rev-vdW-DF2 run on 6-layer WSe2 in the AbA CaC AbA BcB CaC AbA stacking sequence, sites lettered from the bottom, anions in capitals (remark: not checked against measurements) finished: mean electrostatic potential at layer 2's atoms minus layer 1's (from the bottom) = 61.0 mV, mean electrostatic potential at layer 3's atoms minus layer 2's (from the bottom) = -52.2 mV, mean electrostatic potential at layer 4's atoms minus layer 3's (from the bottom) = -53.4 mV, mean electrostatic potential at layer 5's atoms minus layer 4's (from the bottom) = -53.6 mV, mean electrostatic potential at layer 6's atoms minus layer 5's (from the bottom) = -62.2 mV